Calculated properties

- RbPbLaBr6 in P-31c, trigonal: r2SCAN+rVV10 mean Bader basin volume (Rb) 29.7 Å³, mean Bader basin volume (Pb) 25.3 Å³, mean Bader basin volume (La) 21.9 Å³, mean Bader basin volume (Br) 44.9 Å³
- Ti5PdZn4 in Pmmm, orthorhombic: r2SCAN meta-GGA volume 15.4 Å³/atom
- SnS2 (tin(IV) sulfide) in R-3m, rhombohedral: r2SCAN+rVV10 electron density of states mass 1.9 m_e, effective density of conduction states at 300 K 6.4e+19 per cm³, distance to the next conduction band 0.25 eV, hole mass 1.2 m_e, hole density of states mass 5.3 m_e, effective density of valence states at 300 K 3.1e+20 per cm³
- HfTi2Ir2In3 in Amm2, orthorhombic: r2SCAN meta-GGA states at the Fermi level 0.24 per eV per atom
- Fr2USe4 in I4/mmm, tetragonal: r2SCAN+rVV10 mean Bader charge (Fr) 0.81 e, mean Bader charge (U) 1.97 e, mean Bader charge (Se) -0.90 e
- Zr3Se in I-4, tetragonal: r2SCAN meta-GGA states at the Fermi level 0.72 per eV per atom
- C11H13N3O8 in P-1, triclinic: r2SCAN+rVV10 shifted to the HSE06 gap refractive index at 589 nm (at 24° from c) 1.50, refractive index at 589 nm (at 55° from a) 1.73, refractive index at 589 nm (at 40° from b) 1.79
- Ba3In3Ga in C2/m, monoclinic: r2SCAN meta-GGA bulk modulus 27 GPa